{"formula": "cubic Se", "sg": "#221", "xc": "PBE+D3(BJ)", "density of states within about 0.2 eV of the Fermi level [states/eV per atom]": 0.486, "mean Fermi velocity [10⁵ m/s]": 16.07, "energy relative to the P3121 structure [meV/atom]": 102.1}